the gas-phase ion-pair formation e⁻ + Si(SiH3)Cl → Si(SiH3)⁺ + Cl⁻ + e⁻
functional: B2GP-PLYP-D3(BJ)//ωB97X-D3(BJ)
remark: not checked against measurements
0 K thermochemical threshold energy: 8.35 eV

gas-phase dissociative electron attachment e⁻ + PdCl2(PMe3) → PdCl2⁻ + PMe3
functional: PBE0-D3(BJ)//ωB97X-D3(BJ)
remark: not checked against measurements
0 K thermochemical threshold energy: -0.84 eV

the gas-phase dissociative electron attachment e⁻ + ZrF4(NHMe2) → ZrF4⁻ + HNMe2
functional: ωB97M-V//ωB97X-D3(BJ)
remark: not checked against measurements
0 K thermochemical threshold energy: 0.59 eV

gas-phase reaction e + Mn(OH) → Mn⁺ + OH + 2e
functional: CCSD(T)//ωB97X-D3(BJ)
remark: not checked against measurements
0 K thermochemical threshold energy: 10.75 eV

gas-phase dissociative electron attachment e⁻ + Rh(acac)(CO) → Rh(CO)⁻ + acac, acac: acetylacetonato
functional: B2GP-PLYP-D3(BJ)//ωB97X-D3(BJ)
remark: not checked against measurements
0 K thermochemical threshold energy: 1.91 eV

the gas-phase dissociative electron attachment e⁻ + CHF2OCH3 → CH3OCHF + F⁻, parent molecule: difluoromethyl methyl ether
functional: r2SCAN-D4//ωB97X-D3(BJ)
remark: not checked against measurements
0 K thermochemical threshold energy: 1.88 eV

gas-phase ion-pair formation e⁻ + WF6(NMe3) → WF6⁻ + NMe3⁺ + e⁻
functional: r2SCAN-D4//ωB97X-D3(BJ)
remark: not checked against measurements
0 K thermochemical threshold energy: 5.28 eV

gas-phase electron-impact dissociative ionization e + HOCH2CH2OH → CH2OH⁺ + CH2OH + 2e, parent molecule: ethylene glycol
functional: CCSD(T)//ωB97X-D3(BJ)
0 K thermochemical threshold energy: 11.11 eV